Simulation summary

LC-ωPBE-D3(BJ)/SMD//B3LYP-D4 gives the aqueous reaction H3PO4 + Hf(OH)3(OAl(OH)2(H2O)) → P(O)(OH)2(OHf(OH)3) + Al(OH)3(H2O) (undissociated molecules at 1 mol/L in pure water, no explicit solvent) (remark: checked against only a few measurements) a Gibbs energy of reaction at 25 °C of -14.5 kJ/mol.

r2SCAN+rVV10//rev-vdW-DF2 gives the reaction TiI* → Ti* + I* on Si/Ti-terminated C54-TiSi2(131) (axes a < b < c) (remark: the same calculation in rev-vdW-DF2 missed its lab check; the top lies below the separated reactants or products) an activation barrier from the adsorbed reactant of 0.76 eV.

optB88-vdW//PBE0-D3(BJ) predicts that the gas-phase reaction Ru(hfac)2(CO)2 → Ru(hfac)2(CO) + CO (hfac: hexafluoroacetylacetonate) (remark: the same calculation in ωB97M-V missed its lab check) has a reaction enthalpy at 298 K of 195.2 kJ/mol.

CCSD(T)//ωB97X-D3(BJ) gives the gas-phase dissociative electron attachment e⁻ + AlMe(OMe)2 → Al(OMe)2 + CH3⁻ (remark: not checked against measurements) a thermochemical threshold energy at 0 K of 3.55 eV.

PBEsol on r2SCAN geometries predicts that Ta substituting for Mo at the unstable stacking fault for 1/2[111̄] slip on (112) in Mo in Im3̄m (remark: not checked against measurements) has a segregation energy (on the site nearest the fault plane, negative if bound) of 0.104 eV and a segregation energy (on the lowest site near the fault, negative if bound) of 0.063 eV.

harmonic transition-state theory on RPBE//rev-vdW-DF2 predicts that the reaction Cu(dmap)2* → Cu(CH3N(CH3)CH2C(CH3)O)(dmap)* + H* on Al-terminated θ-CuAl2(001) precovered with 1.1 dmap per nm² (1.83 nm² cell, dmap: 1-dimethylamino-2-propoxide) (remark: the surface itself rearranges; may be too fast, as any rise to the separated fragments isn't counted) has a log10 of the forward rate constant in s⁻¹ (200 °C) of -1.5, a log10 of the forward rate constant in s⁻¹ (300 °C) of 1.1, a log10 of the forward rate constant in s⁻¹ (400 °C) of 2.9 and a log10 of the reaction probability per collision from the gas (300 °C, if the layer doesn't block it) of -4.0.

r²SCAN predicts that a Zr interstitial (Zrᵢ) in baddeleyite-type HfO₂ (lowest-energy structure on the migration pathway) (remark: a rival form or path lies close; not checked against measurements) has a relaxation volume (charge +4, Fermi level at the valence band top) of 20.4 Å³ and a relaxation volume (charge +4, Fermi level at the conduction band bottom) of 23.9 Å³.

transition-state theory on ωB97M-V//r2SCAN+rVV10 predicts that the reaction N-H* + Ru(dmpd)2 → N-Ru(dmpd)* + Hdmpd (Ru(dmpd)2 = bis(2,4-dimethylpentadienyl)ruthenium) at a full inhibitor layer of acetic acid (bound by AcOH + NH2* → C2H3O2* + NH3; 4.3 per nm²), less one molecule per cell, on amorphous Si₃N₄ with 4.3 NH₂ and 4.3 NH per 100 Å² of surface (1.16 nm² surface unit cell, gas-phase pressure of 10 Pa) (remark: not checked against measurements; a spectator ligand has slipped on or left its metal; its edge-sharing tetrahedra may be unusually reactive; one patch of a glass that a learned potential made; the slab has a lower form; with estimated vibrations) has a Arrhenius activation energy of the reaction from the adsorbed state (250 °C) of 3.26 eV, a log10 of the rate constant of the reaction from the adsorbed state in s⁻¹ (250 °C) of -18.5, a log10 of the reverse rate constant in s⁻¹ (250 °C) of 2.5 and a log10 of the reaction probability per collision (250 °C) of -28.3.

a collision-limit estimate on ωB97M(2)//PBE0-D3(BJ) predicts that the gas-phase reaction Ti(NMe2) → Ti + NMe2 (remark: not checked against measurements; a ground state's spin is unsure) has a log10 of an upper bound on the high-pressure rate constant in s⁻¹ (200 °C) of -13.3, a log10 of an upper bound on the high-pressure rate constant in s⁻¹ (300 °C) of -8.0 and a log10 of an upper bound on the high-pressure rate constant in s⁻¹ (400 °C) of -4.4.

r2SCAN+rVV10 predicts that H2O2 adsorbed on α-cristobalite SiO2(101) with 4.9 single silanols per nm² (coverage 0.61 per nm², intact) (remark: this method missed its lab check) has an adsorption energy (negative if bound) of -0.75 eV.

HSE06 on r2SCAN+rVV10 geometries gives YScO₃ (ilmenite type) (relaxed to zero stress, R3̄ symmetry) (remark: not checked against measurements; the ilmenite-type cell's phonons weren't tested) a calculated band gap of 6.32 eV.

r2SCAN+rVV10 predicts that the reaction SiH3(g) + Cl* → SiH3Cl(g) (abstraction by a radical) at a surface Si atom on Cl-covered Si(001)-2×1 (2.36 nm² cell) (remark: not checked against measurements) has an adsorption energy before reaction (negative if bound) of -0.13 eV, a reaction energy (from the separated reactants to the separated products) of -0.49 eV, a reaction energy (from the separated reactants to the adsorbed products, before desorption) of -0.74 eV and a desorption energy of the gaseous product of 0.25 eV.

transition-state theory on optB88-vdW//r2SCAN+rVV10 gives the reaction O-H* + Ru(EtCp)2 → O-Ru(EtCp)* + EtCpH (Ru(EtCp)2 = bis(ethylcyclopentadienyl)ruthenium) at a full inhibitor layer of bis(dimethylamino)dimethylsilane (bound by SiMe2(NMe2)2 + H* → SiC4H12N* + C2H7N; 3.1 per nm²) on amorphous Ta₂O₅ film surface with an areal OH density of 4.7/nm² (1.27 nm² surface unit cell, gas-phase pressure of 10 Pa) (remark: not checked against measurements; from a constrained structure, not a true saddle; one patch of a glass that a learned potential made; the final products' energy is unknown; the slab has a lower form; with estimated vibrations) a log10 of the net rate per site in s⁻¹, ignoring competing reactions (150 °C) of -69.6, a log10 of the net rate per site in s⁻¹, ignoring competing reactions (250 °C) of -56.7 and a log10 of the net rate per site in s⁻¹, ignoring competing reactions (350 °C) of -48.0.

rev-vdW-DF2//r2SCAN+rVV10 predicts that the reaction SiH3CH3(g) → SiH2CH3* + H* (dissociative adsorption; SiH2CH3 goes to the C atom and H to the Si atom) at an atom of a step's edge and the lower terrace's nearest (bare Si and bare C) on H-covered 4H-SiC(0001̄) with bilayer steps, apart from the reacting sites (lateral cell area of 2.62 nm²) (remark: not checked against measurements) has an adsorption energy before reaction (negative if bound) of -0.69 eV, a reaction energy (from the separated reactants to the product) of -2.61 eV and a reaction energy (from the separated reactants to the product, at the best site found) of -3.33 eV.

scalar-relativistic r2SCAN gives an isolated neutral F–Ca atom pair (lowest-energy spin-unrestricted solution found) an expectation value of S² (1.5 Å apart) of 0.75 and an expectation value of S² (1.6 Å apart) of 0.75.

CCSD(T)//ωB97X-D3(BJ) predicts that the gas-phase dissociative ionization e⁻ + PH2(NMe2) → PH(NMe2)⁺ + H + 2 e⁻ (remark: not checked against measurements) has a thermochemical threshold energy at 0 K of 9.76 eV.

r²SCAN predicts that V_O with added N near the a-Al₂O₃/a-InGaZn₄O₇ interface (in the amorphous Al₂O₃, 0.1 Å away from interface 1) (remark: one site in one model; a nearby site is lower; a lower state of another sort isn't counted; a lower structure may be missing; includes a wider rearrangement of the stack; not checked against measurements) has a binding energy (positive if bound) relative to a free N atom (charge +2 before and after) of 2.76 eV, a binding energy (positive if bound) relative to a free N atom (Fermi level at the VBM of amorphous InGaZn4O7) of 2.76 eV and a binding energy (positive if bound) relative to a free N atom (Fermi level at mid-gap of amorphous InGaZn4O7) of 2.76 eV.

LDA predicts that a 4-layer stack of InSe in AbbA CaaC AbbA BccB stacking (sites lettered from the bottom, anions in capitals) (remark: not checked against measurements; the LDA lacks long-range dispersion) has an interlayer binding energy (per interface) of 10.20 meV/Å².

rev-vdW-DF2 on r2SCAN+rVV10 geometries gives the reaction Si-O + NH3 → Si-NH2 + H-O of one molecule with one Si-O bond in Si₂₈B₆P₄O₇₅ model of BPSG with three B and two P for every 14 Si (min. found across such bonds) (remark: the same calculation in r2SCAN+rVV10 missed its lab check on reaction energies; the glass is a bond-switching model) a reaction energy (from the free gas and the empty glass, negative if favourable) of -0.08 eV.

scalar-relativistic CCSD(T) gives an isolated neutral Mn–Nb atom pair (energies in the center-of-mass system, collision at zero impact parameter, lowest state found) (remark: not checked against measurements; less sure, as one determinant describes the pair poorly) a distance of closest approach (at 1 eV) of 1.553 Å, a distance of closest approach (at 3 eV) of 1.477 Å, a distance of closest approach (at 10 eV) of 1.354 Å and a distance of closest approach (at 30 eV) of 1.197 Å.

r2SCAN+rVV10 gives a 0°-aligned H-MoTe₂ bilayer undergoing interlayer slip from AbA BcB to AbA CaC (site order: bottom to top, uppercase = anion) a lattice constant (fixed at the lone layer's) of 3.536 Å.

RPBE//rev-vdW-DF2 predicts that RuOF* → RuO* + F* on Ru(0001) precovered with 13.8 Zn/nm² (lateral cell area: 1.02 nm²) (remark: the surface itself rearranges) has a reverse activation barrier from the separately adsorbed products of 0.69 eV.

HSE gives Mn on La's site in hexagonal La2O3 in P-3m1 (net spin 3 μB at charge +1 and 4 μB at charge 0, in a metastable form at charge 0) (remark: one charge is never the lowest (negative U); the host also self-traps holes; from an extrapolated curve; such barriers missed their lab check, and real ones can be far lower) a classical capture barrier from the configuration-coordinate curves (hole capture at charge 0) of 0.01 eV.

r²SCAN predicts that monoclinic (P21/c) Hf0.5Zr0.5O2 (clamped to the polar phase's (001) plane at +3% biaxial strain, in its own lowest orientation, one quasi-random Hf16Zr16O64 cell) (remark: not checked against measurements) has an energy relative to the polar Pca21 film of -119.1 meV per formula unit.

ωB97M-V//PBE0-D3(BJ) gives the gas-phase reaction CaMe2 → CaMe + Me (remark: not checked against measurements) a bond dissociation enthalpy at 298 K of 221.1 kJ/mol, a Gibbs energy of reaction at 298 K and 1 bar of 187 kJ/mol, a Gibbs energy of reaction at 500 K and 1 bar of 161 kJ/mol and a Gibbs energy of reaction at 700 K and 1 bar of 135 kJ/mol.

ωB97M-V/C-PCM//B3LYP-D4 with no outer waters and a literature proton hydration energy gives the aqueous half-reaction [Co(NH3)(H2O)5]³⁺ + e⁻ ⇌ [Co(NH3)(H2O)5]²⁺ (remark: the same calculation in ωB97M-V/SMD missed its lab check) a standard reduction potential vs SHE of 3.12 V.

LDA predicts that wurtzite-type GaN with scandium substituted on 50% of the cation sites (film orientation (0001), -1% biaxial strain, single quasi-random Ga₂₄Sc₂₄N₄₈ supercell, mono-domain) (remark: not checked against measurements) has an elastic constant C11 of 273 GPa, an elastic constant C12 of 160 GPa, an elastic constant C13 of 139 GPa, an elastic constant C33 of 162 GPa and an elastic constant C44 of 75 GPa.

r²SCAN predicts that the 12 O atoms (those within 4 Å of the defect) at an O vacancy (charge 0; the missing O was bonded to 1 In, 1 Ga and 2 Zn; nearest metals Ga at 1.7 Å, Zn at 1.9 Å, Zn at 2.0 Å, In at 2.9 Å and Ga at 3.2 Å) in amorphous In-Ga-Zn oxide (In:Ga:Zn = 4:2:3) (remark: not checked against measurements; a learned potential made the glass) has a mean initial-state O 1s binding-energy shift (relative to the same atoms without the defect) of -0.01 eV.

harmonic transition-state theory on r2SCAN+rVV10//rev-vdW-DF2 predicts that the surface reaction CH₃N(CH₂)CH₂CH₂N(CH₃)CH₃_ads → CH₃N(CH₃)CH₂CH₂NCH₃_ads + CH₂_ads on CoSi₂(111), Si termination (remark: the same calculation in rev-vdW-DF2 missed its lab check on barriers) has a log10 of the forward rate constant in s⁻¹ (200 °C) of 8.2, a log10 of the forward rate constant in s⁻¹ (300 °C) of 9.1, a log10 of the forward rate constant in s⁻¹ (400 °C) of 9.8 and a log10 of the backward rate constant in s⁻¹ (300 °C, per site at unit coverages) of 1.8.

r2SCAN-D4//PBE0-D3(BJ) gives the gas-phase reaction YI3 + H2O → YI2(OH) + HI (remark: not checked against measurements) a reaction enthalpy at 298 K of 24.4 kJ/mol.

r2SCAN+rVV10 gives GaEt3 adsorbed on fluorinated bixbyite In2O3(111), with 10.1 F per nm² (coverage 0.56 per nm², intact) (remark: the gap nearly closes, so it's sensitive to the cell and method; one of several forms of this termination; at best metastable, as a reacted form is lower in r2SCAN+rVV10) a nonlocal dispersion term of the adsorption energy of -0.52 eV.

r²SCAN predicts that Ni at the W position (Ni_W) in Si₂W in I4/mmm (remark: not checked against measurements; may not be converged with the cell's size) has a solution energy (against bulk Ni and bulk W) of 1.96 eV.